Simulation summary

BHCl(ads) → BCl(ads) + H(ads) on the Mo(321) surface / RPBE//rev-vdW-DF2 / activation energy from the adsorbed reactant 0.28 eV
reaction AlH(acac)* → Al(acac)* + H* on Ru(0001), acac: acetylacetonate / optB88-vdW//rev-vdW-DF2 (remark: the same calculation in rev-vdW-DF2 missed its lab check) / activation energy from the adsorbed reactant 0.10 eV